First-principles data

Task: estimate the r²SCAN+rVV10 with independent particles and HSE06's gap result for Rb4MgCl6 [R-3c] (gap: HSE06, wavelength: 589, thickness: 500).
Answer: polarization anisotropy of the absorption onset 0.10 eV, α at λ = 589 nm 0.00 per μm, theoretical maximum solar cell efficiency for a film 500 nm thick 0.0 %, IPA optical dielectric constant 2.55 and reciprocal dispersive power 52.0

Task: estimate the r²SCAN with independent particles and HSE06's gap result for Mg2Mn2Ta2O9 [P-3c1] (gap: HSE06, wavelength: 589, thickness: 500).
Answer: polarization anisotropy of the absorption onset 0.04 eV, α at λ = 589 nm 0.00 per μm, theoretical maximum solar cell efficiency for a film 500 nm thick 0.0 %, IPA optical dielectric constant 4.01 and reciprocal dispersive power 30.7